Computed values

crystal  space group  case  theory  remark  surface energy per unit area [J/m²]  experiment
Ni2Cu3  C2/m  (001) surface, 3.9 Å film  GGA-PBEsol  -  2.72  -
CsCl-type CoFe (110) surface  -  film thickness 12.1 Å  GGA-PBE  -  2.30  -
WC-type NbN (11-20) surface  -  film thickness 5.9 Å  PET-OMat-S (machine-learned potential)  -  2.66  -
orthorhombic PdNiGe (100) surface  Pmn2_1  film thickness 5.9 Å  GGA-PBEsol  -  1.58  -
tetragonal AgCuSn (001) surface  I4/mmm  film thickness 6.3 Å  r²SCAN  -  0.46  -
monoclinic Mg4ZnO5 (100) surface  C2/m  film thickness 12.9 Å  r²SCAN  -  3.34  -
tetragonal ScAlN2 (001) surface  I4_1/amd  film thickness 8.4 Å  rev-vdW-DF2  doubtful: it includes the strain energy of another functional's geometry  1.64  -
CsGaS2-mC16 (100) surface  C2/c  film thickness 10.7 Å  GGA-PBE  -  0.18  -
orthorhombic HfMoSi (010) surface  Pnma  film thickness 3.5 Å  GGA-PBEsol  -  2.65  -
orthorhombic PtSi  Pnma  (010) surface, 7.2 Å film  GGA-PBEsol  -  1.71  -
Cu  Fm-3m  (111) surface, 16.5 Å film  PBE+D3  doubtful: it includes the strain energy of another functional's geometry  2.15  Cu (Fm-3m): mean surface energy 1.72 J/m² (solid at melting point)
orthorhombic AlH3 (010) surface  Pnnm  film thickness 11.1 Å  GGA-PBE  -  0.46  -
hcp Ag  P63/mmc  (0001) surface, 14.4 Å film  PW91  -  0.86  Ag (Fm-3m): mean surface energy 1.13 J/m²
orthorhombic IrNiSi2 (100) surface  Pmn2_1  film thickness 5.2 Å  LDA  doubtful: it includes the strain energy of another functional's geometry  2.45  -
monoclinic PdP2 (001) surface  C2/c  film thickness 12.4 Å  GGA-PBEsol  -  1.68  -
rhombohedral In3Ga2P2As3 (11-20) surface  R3m  film thickness 6.2 Å  GGA-PBEsol  -  0.67  -